Simulation summary

[r2SCAN ΔSCF on r2SCAN+rVV10 geometries] α-quartz SiO2(0001) with 9.7 geminal silanols per nm², surface O atom (bonded to Si, and to Hf of the adsorbate; accepting an H bond from O; 0.3 Å above the adsorbate-free surface's top heavy atom) beside reacted Hf(NEtMe)4 (turned into C12H33HfN4 (with H from the slab, on O)), coverage 0.70 per nm² (remark: its lab check passed, but had no case like this; other products may be lower): O 1s binding energy (referenced to the vacuum level of the adsorbate-free surface, calibrated to one measured line) = 536.15 eV, XPS chemical shift of O 1s from the substrate component = -1.85 eV, initial-state component of the O 1s binding energy shift with respect to the substrate line = -1.15 eV, screening component of the substrate-referenced oxygen 1s binding-energy shift = -0.70 eV